DFT results

[r2SCAN fit to orders, Monte Carlo] Fe2S3 (No. 167), transition: Néel: Néel temperature T_N from a fit to the energies of magnetic orderings = 1319 K
[r2SCAN+U fit to orders, Monte Carlo] FeMnO3 (No. 9), transition: Néel: Néel temperature T_N from a fit to the energies of magnetic orderings = 489 K; vs experiment: FeMnO3 (Ia-3): Néel temperature = 58 K